DFT results

Q: What does r²SCAN with HSE06 band edges give for GaSb (110) covered by ScSi (remark: this method failed a lab check: a barrier's change between two contacts on one III–V crystal; this method failed a lab check: a barrier's change between two nitrides or other such compounds on Si or Ge)?
A: The Schottky barrier to the conduction band is 0.276 eV and the Schottky barrier to the valence band is 0.262 eV.

Q: What does r²SCAN+rVV10 give for TiW [Pm-3m] (partner: MgO(001))?
A: The r2SCAN+rVV10 work of adhesion to MgO(001) is 2.21 J m-2.

Q: What does r²SCAN+rVV10 give for Ta8CoSi3 [P422] (partner: Cu(111))?
A: The W_ad on Cu(111) (r²SCAN+rVV10) is 4.58 J m-2 and the wetting ratio with the copper (111) surface calculated using r2SCAN with the rVV10 van der Waals correction is 1.23.

Q: What does r²SCAN+rVV10 give for a film of cubic ZnSe (111)A on tetragonal K₂PdCl₄ (100)?
A: The ideal work of separation (W_sep) is 0.235 J m-2, the minimum atom–atom distance between film and substrate is 2.93 Å and the interface dipole is 1.71 eV.

Task: estimate the r²SCAN+rVV10 result for a film of fcc Al (110) on rock-salt NaI (110), coincidence cell 3.
Answer: minimum atom–atom distance between film and substrate 2.98 Å and interface dipole 0.594 eV

Task: estimate the r²SCAN+rVV10 result for a film of rock-salt LiF (100) on rhombohedral Cs₂O (0001).
Answer: ideal work of separation (W_sep) 0.174 J m-2, minimum atom–atom distance between film and substrate 3.21 Å and interface dipole -0.301 eV

Task: estimate the r²SCAN+rVV10 result for Sc(0001) on LiF(110) (rock salt structure).
Answer: interfacial distance 2.22 Å

Q: What does r²SCAN+rVV10 give for a film of hexagonal WC (101̄0) on cubic ZrRu (100)?
A: The ideal work of separation (W_sep) is 4.88 J m-2, the minimum atom–atom distance between film and substrate is 2.18 Å and the ΔΦ (WC relative to ZrRu) is 1.18 eV.

Q: What does r²SCAN+rVV10 with HSE06 band edges give for a cubic SrO (100)/cubic C (100) junction?
A: The valence band discontinuity ΔE_v (positive if higher in SrO) is 0.638 eV and the conduction band discontinuity ΔE_c (positive if higher in SrO) is 0.107 eV.

Q: What does a dielectric-dependent hybrid + spin-orbit coupling give for the SrHfO₃–SrZr₀.₅Hf₀.₅O₃ heterointerface grown on SrZr₀.₅Hf₀.₅O₃(001) (remark: this method failed a lab check: barrier for electrons)?
A: The conduction band discontinuity ΔE_c (positive if higher in SrZr₀.₅Hf₀.₅O₃) is -0.287 eV.

Task: estimate the HSE06 + spin-orbit coupling result for the In₀.₁₂₅Ga₀.₈₇₅N–In₀.₁₈₇₅Al₀.₄₃₇₅Ga₀.₃₇₅N heterointerface grown on GaN(0001) (remark: this method failed a lab check: barrier for holes).
Answer: valence band discontinuity ΔE_v (positive if higher in In₀.₁₂₅Ga₀.₈₇₅N) 0.206 eV

Q: What does r²SCAN+rVV10 with HSE06 band edges give for a rhombohedral LaAlO₃ (112̄0)/rhombohedral MnTiO₃ (101̄4) junction?
A: The valence band discontinuity ΔE_v (positive if higher in LaAlO₃) is -1.28 eV and the conduction band discontinuity ΔE_c (positive if higher in LaAlO₃) is 0.608 eV.

Q: What does r2SCAN meta-GGA give for TiRh4Al [I4/mmm]?
A: The mass per unit volume is 9.79 g/cm³, the ΔE vs. competing phases is 51 meV/atom, the E_coh is 5.79 eV per atom and the density of states at the Fermi level is 0.57 per eV per atom.

Task: estimate the r²SCAN+rVV10 with HSE06 band edges result for a tetragonal MgF₂ (100)/orthorhombic BaSi₂O₅ (100) junction.
Answer: valence band discontinuity ΔE_v (positive if higher in MgF₂) -4.42 eV and conduction band discontinuity ΔE_c (positive if higher in MgF₂) -1.47 eV

Task: estimate the r²SCAN+rVV10 result for a film of α-Ti₃AlC₂ (0001) on cubic Si (100).
Answer: minimum atom–atom distance between film and substrate 2.50 Å and interface dipole 0.194 eV

Task: estimate the r²SCAN+rVV10 result for a film of hexagonal GaN (101̄0) on cubic HfO₂ (111).
Answer: ideal work of separation (W_sep) 1.75 J m-2, minimum atom–atom distance between film and substrate 1.93 Å and interface dipole 0.232 eV